Computed values

| formula | symmetry | theory | K_HSE06 [GPa] | shear modulus calculated with the HSE06 hybrid functional [GPa] | HSE06 Young's modulus [GPa] | vm [km/s] | modulus of rigidity for the most compliant shear plane and direction [GPa] |
|---|---|---|---|---|---|---|---|
| Tl6Se2S | No. 157 | HSE06+D3 | 23 | 11 | 28 | 1.22 | 5.2 |